| crystal | symmetry | case | method | result |
|---|---|---|---|---|
| In4AlGaP4As2 | C222, #21 | - | GGA-PBEsol | bulk modulus B_0 68 GPa |
| GeTe | - | (11-20)-oriented slab, approx. thickness 13 Å, Sn instead of the outermost Ge | GGA-PBE | CBM depth below vacuum 3.90 eV |
| Pb2SnSe3 | P-1, #2 | substitutional indium on the tin site (InSn), 1 in every 4 substituted | LDA | length of lattice vector a 4.222 Å; b lattice parameter 7.288 Å; c 11.21 Å; average nearest-neighbor distance at the 6-coordinate dopant site 2.946 Å; relative change in mean atomic volume -0.400 % |
| Nb2Mo3 | - | (100)-oriented slab, ~13 Å thick ({211} of the parent cubic lattice) | GGA-PBE | DOS within ~0.2 eV of E_F 0.756 states/eV per atom |